| formula | symmetry | functional | result |
|---|---|---|---|
| tetragonal TlBa2O3Br | No. 129 | r2SCAN meta-GGA | mean Bader charge (Tl) 1.48 e; mean Bader charge (Ba) 1.56 e; mean Bader charge (Br) -0.76 e; mean Bader charge (O) -1.28 e |
| hexagonal Zr6Ga2B | No. 189 | r2SCAN meta-GGA | plasma frequency 3.11 eV; rms Fermi velocity 2.42 ×10⁵ m/s; resistivity times mean free path 13.8 ×10⁻¹⁶ Ω m²; lowest plasma frequency 2.09 eV; highest plasma frequency 4.51 eV; resistivity times mean free path along best axis 7.45 ×10⁻¹⁶ Ω m² |
| Fe5RhIr2 | I4/mmm | r2SCAN meta-GGA | mean interband ε2 from 800 to 2500 nm 43 |
| monoclinic BaCu2RhF8 | No. 12 | r2SCAN+U | magnetisation 0.068 T; spin polarisation at Fermi level -100 % |
| orthorhombic CrNiRh | No. 44 | r2SCAN meta-GGA | magnetic moment 0.00 μB/atom |
| monoclinic HfF4 | No. 15 | r2SCAN meta-GGA | mean Bader charge (Hf) 2.99 e; mean Bader charge (F) -0.75 e |
| β-V3S | - | r2SCAN meta-GGA | mean Bader charge (V) 0.57 e; mean Bader charge (S) -1.70 e |
| triclinic C15H12N10O2 | No. 2 | r2SCAN+rVV10 | nearest neighbours (H–O) 0.97 Å; nearest neighbours (H–N) 1.04 Å; nearest neighbours (C–H) 1.08 Å; nearest neighbours (C–O) 1.23 Å; nearest neighbours (C–N) 1.32 Å |